Calculations on stannite-type Cu₂CoSiS₄ with r2SCAN meta-GGA (remark: not the ground state) yield a lowest optical phonon at the zone centre (negative if imaginary) of 92.48 cm⁻¹. Calculations on Li$_{3}$ClBr$_{2}$ [Imm2] with CAM-B3LYP yield a calculated band gap of 9.16 eV.